First-principles data

At the r²SCAN+rVV10 level, Ga₂TeS₂ [I4₁md] shows a conduction-band density-of-states effective mass of 1.1 m₀, an effective conduction band density of states (300 K) of 2.8e+19 cm⁻³, an energy difference between the first and second conduction bands of 0.81 eV, a hole effective mass mp* of 2.3 m₀, a density of states effective mass of holes of 7.4 m₀ and a VB effective density of states at 300 K of 5e+20 cm⁻³. At the r2SCAN level, lanthanum neptunium nitride (LaNpN₃) [Pnma] shows a conduction-band density-of-states effective mass of 1.8 m₀, an effective conduction band density of states (300 K) of 6.1e+19 cm⁻³, a spacing of the two lowest conduction bands in the spin channel of the CBM of 0.00 eV, a hole effective mass mp* of 2.1 m₀, a density of states effective mass of holes of 2.7 m₀ and a VB effective density of states at 300 K of 1.1e+20 cm⁻³. At the r²SCAN+rVV10 level, rubidium thallium samarium bromide (RbTl₂SmBr₆) [R3] shows a conduction-band density-of-states effective mass of 5.4 m₀, an effective conduction band density of states (300 K) of 3.1e+20 cm⁻³, an energy difference between the first and second conduction bands of 0.08 eV, a hole effective mass mp* of 2.7 m₀, a density of states effective mass of holes of 2.4 m₀ and a VB effective density of states at 300 K of 9.3e+19 cm⁻³. At the r²SCAN+U level, SrCo(PO4)2 [P-1] shows a conduction-band density-of-states effective mass of 6.9 m₀, an effective conduction band density of states (300 K) of 4.6e+20 cm⁻³, a spacing of the two lowest conduction bands in the spin channel of the CBM of 0.60 eV, a hole effective mass mp* of 8.0 m₀, a density of states effective mass of holes of 6.5 m₀ and a VB effective density of states at 300 K of 4.1e+20 cm⁻³.